Calculated properties

r2SCAN ΔSCF on r2SCAN+rVV10 geometries predicts that a Cl atom (bonded to 2 Hf of the surface) of reacted Si2Cl6 (split into Cl5FSi2 (with F from the slab, on Hf) and Cl (on Hf)) on amorphous HfO2 surface with F at an areal density of 6.7 atoms/nm² (surface coverage 0.84 nm⁻²) (remark: its lab check passed, but had no case like this; one small patch, and a learned potential made the glass; the surface is metastable, as it has a lower form; other products may be lower) has a Cl 2p3/2 BE (vs. E_vac of the adsorbate-free surface, one-point calibration to experiment) of 204.57 eV.
RPBE ΔSCF on r2SCAN+rVV10 geometries gives a Cl atom (bonded to W, and to Co of the surface) of intact adsorbed WCl5 on clean Co(0001) (surface coverage 1.19 nm⁻²) (remark: its lab check passed, but had no case like this) a Cl 2p3/2 core-level binding energy (CLBE, Fermi-level reference, aligned to one measured peak) of 198.81 eV.
r2SCAN ΔSCF on r2SCAN+rVV10 geometries gives a Cl atom (bonded to Si, and to Ru of the surface; one of 2 alike) of intact adsorbed SiMeCl3 on bare Ru(0001) (coverage 0.99 per nm²) (remark: its lab check passed, but had no case like this; at best metastable, as a reacted form is lower) a Cl 2p3/2 core-level binding energy (CLBE, Fermi-level reference, aligned to one measured peak) of 200.43 eV.
HSE06 ΔSCF on r2SCAN+rVV10 geometries gives a Cl atom (bonded to Cl, and to O of the surface) of intact adsorbed Cl2 on hydroxylated wurtzite ZnO(0001), with 5.6 bridging OH per nm² (coverage 0.92 per nm²) (remark: its lab check passed, but had no case like this; the slab has an unscreened polarization field; partly dissociated, with a bond stretched by over 18%; the slab's own field lowers the top's lines by roughly 0.2 eV against the substrate's; at best metastable, as a reacted form is lower; a bond of the surface opens; less sure, as electrons probably drifted into a level that the hole pulls down) a Cl 2p3/2 BE (vs. E_vac of the adsorbate-free surface, one-point calibration to experiment) of 203.92 eV.
r2SCAN ΔSCF on r2SCAN+rVV10 geometries gives a Cl atom (bonded to Sn, and to Al of the surface) of intact adsorbed SnCl4 on bare (0001) surface of α-Al2O3 (surface coverage 0.73 nm⁻²) (remark: its lab check passed, but had no case like this; partly dissociated, with a bond stretched by over 18%; at best metastable, as a reacted form is lower) a Cl 2p3/2 BE (vs. E_vac of the adsorbate-free surface, one-point calibration to experiment) of 204.29 eV.
PBEsol ΔSCF on r2SCAN+rVV10 geometries gives a Cl atom (bonded to Al) of intact adsorbed AlMe2Cl on clean α-quartz SiO2(0001), reconstructed with Si–O–Si bridges (surface coverage 0.70 nm⁻²) (remark: its lab check passed, but had no case like this) a Cl 2p3/2 BE (vs. E_vac of the adsorbate-free surface, one-point calibration to experiment) of 204.01 eV.
HSE06 ΔSCF on r2SCAN+rVV10 geometries gives a Cl atom (in Cl4Ta; bonded to Ta, and to Zr of the surface; accepting an H bond from O; Cl-Ta 2.47 Å, Cl-surface Zr 2.68 Å) of the adsorbed product of the step O-H* + TaCl5 → O-TaCl4* + HCl on surface-hydroxylated m-ZrO2(-111) (4.5 OH_br/nm²) (surface coverage 0.75 nm⁻²) (remark: its lab check passed, but had no case like this; the product may have lower forms) a Cl 2p3/2 BE (vs. E_vac of the adsorbate-free surface, one-point calibration to experiment) of 203.73 eV.
PBEsol ΔSCF on r2SCAN+rVV10 geometries predicts that a Cl atom (bonded to Ti of the surface) of reacted SiMe2Cl2 (split into C2H6ClSi (on Ti) and Cl (on Ti)) on clean TiN(100) slab (surface coverage 0.86 nm⁻²) (remark: its lab check passed, but had no case like this; other products may be lower) has a Cl 2p3/2 core-level binding energy (CLBE, Fermi-level reference, aligned to one measured peak) of 198.03 eV.